| compound | space group | system | theory | remark | result |
|---|---|---|---|---|---|
| Ag2In2GeSe6(010) surface | Cc, #9 | - | r2SCAN | perhaps lowered by a distortion | surface energy σ 0.4 J/m2 |
| Th3TlC | Pm-3m | - | r2SCAN+rVV10 | - | shear modulus μ 54 GPa; E 135 GPa |
| VMn3P4(101) surface | Pm, #6 | - | PET-MAD | - | E_ads(H2, molecular) (MLIP energies and geometries) -0.53 eV |
| Co3Ir5 | C2/c, #15 | dilute Ca impurity | r2SCAN | - | solution enthalpy ΔH_sol of calcium 1.01 eV; enthalpy of dissolution per Ca atom at saturation 2.65 eV; Ca solute misfit volume ΔV 6.9 Å³ |
| Sr6SnO8 | Fm-3m, #225 | - | DD-r2SCANH with spin-orbit coupling | - | calculated VBM–CBM gap 5.4 eV |
| Y3C2 | P-3m1 | - | optB86b-vdW | - | crystallographic density Dx 4.71 g/cm3; energy above the lowest-energy combination of other phases 10 meV atom⁻¹; density of states at the Fermi level 0.45 per eV per atom |
| Fe3Co4Si | P4/mmm | - | r2SCAN | - | shear modulus μ 120 GPa; E 303 GPa |
| Au7Ga2 | P-62m, #189 | - | r2SCAN | - | heat of formation -0.1 eV per atom |
| ScTiAs | P4/nmm | - | r2SCAN | - | shear modulus μ 69 GPa; E 171 GPa |
| Ag16BiGa7Al8Se32 | I-4, #82 | wavelength: 800, thickness: 1000, diameter: 30, bias: 2, gap: own, bands: semilocal | a photodiode's simulation (drift-diffusion, with HSEsol's gap and AMSET on r2SCAN's bands) | - | quantum efficiency at a wavelength of 800 nm 0.00 %; bandwidth-efficiency product 0.00 GHz |
| CaNdMnTiO6 | Pc, #7 | - | r2SCAN+U, with HSE06's ε∞ | - | highest optical phonon frequency for q → 0 including the nonanalytic term 772 cm^-1 |
| Ca7CuV8O16 | C2, #5 | - | HSE06 | - | heat of formation -2.6 eV per atom |
| Co4Ga3Ge | R-3m, #166 | - | r2SCAN | - | volume per atom 12 Å³/atom |
| K4Na4W7MoO24 | P4mm | - | r2SCAN+rVV10 | - | shear modulus μ 123 GPa; E 309 GPa |
| AlTi7N8 | Fm-3m, #225 | neutral V(N) defect, N-rich | r2SCAN | - | E_form 3.0 eV |
| MgBe7Cd8Sn16P32(112) surface | P-4, #81 | - | r2SCAN | may be polar | surface energy σ 0.9 J/m2 |
| Ca2VO4Br | Pbcm, #57 | - | r2SCAN | - | volume per atom 16 Å³/atom |
| MgHg3Te4 | I-42m, #121 | - | r2SCAN+rVV10 | - | net magnetic moment μ 0.0 μB/atom |
| Ho5CuS4 | C2/m, #12 | - | r2SCAN | - | compression modulus 90 GPa |
| Cs2PrF5 | Pnma, #62 | - | r2SCAN+rVV10 | - | crystallographic density Dx 4.98 g/cm3; energy above the lowest-energy combination of other phases 9 meV atom⁻¹ |
| wurtzite InN | P63mc | (10-10) surface | r2SCAN+rVV10 | - | ionization potential (IP) 5.3 eV |
| Sb8Se3 | R-3m, #166 | - | r2SCAN | - | crystallographic density Dx 6.02 g/cm3; energy above the lowest-energy combination of other phases 21 meV atom⁻¹; atomisation energy per atom 2.65 eV per atom; density of states at the Fermi level 0.06 per eV per atom |
| MgMn5O8 | I-4m2, #119 | - | r2SCAN+U | - | heat of formation -2.2 eV per atom |
| Li2CaO2 | P-3m1 | - | HSE06 | - | volume per atom 10 Å³/atom |